Calculated properties

Q: What does BSE on r2SCAN give for NaLiS in P4/nmm?
A: The linear dichroism of the S K edge is 0.08 Mb and the depth of the S K edge's first peak under the conduction band by the Bethe-Salpeter equation is -0.2 eV.

Task: estimate the r2SCAN+rVV10 result for monoclinic Mg₆SSe₅ in C2/m.
Answer: theoretical least direct gap 2.69 eV

Q: What does r2SCAN+rVV10 give for tetragonal FeGa₂Mn in I4/mmm?
A: The energy of formation is -0.19 eV/atom.

Task: estimate the r2SCAN+rVV10 result for the (213) surface of tetragonal Br₅CuRb₂ in I4mm (remark: may be polar).
Answer: surface energy 0.22 J/m2

Task: estimate the perturbation theory (r2SCAN) result for tetragonal Ga₄GeSb₂Se in I4̄2m.
Answer: electronic permittivity, as AMSET was given it 14.5

Q: What does r2SCAN meta-GGA give for the (10-13) surface of ScNi2Ge in P63/mmc (no spin)?
A: The work function is 3.94 eV.

Task: estimate the r2SCAN meta-GGA result for the (101) surface of anilite (Cu₇S₄).
Answer: work function 5.20 eV

Task: estimate the r2SCAN meta-GGA result for AlN₂Ti₃ MAX phase.
Answer: mean linear thermal expansion at 300 K in the full quasi-harmonic approximation by r2SCAN 7.7 10⁻⁶/K and share of the positive part of the expansion at 300 K that modes with a negative Grüneisen parameter cancel, by r2SCAN 0.00 %

Q: What does r2SCAN meta-GGA give for monoclinic Cu₂MgS₂Se₂Si in C2?
A: The static permittivity is 8.8.

Q: What does r2SCAN+rVV10 give for the (11-1) surface of LaSeS in P21/c?
A: The surface energy is 0.80 J/m2.

Task: estimate the r2SCAN+rVV10 result for orthorhombic CsLaTe₃Zn in Cmcm.
Answer: static permittivity 11.1

Task: estimate the r2SCAN+rVV10 result for monoclinic C₅Hf₆ in C2/m.
Answer: energy of formation -1.07 eV/atom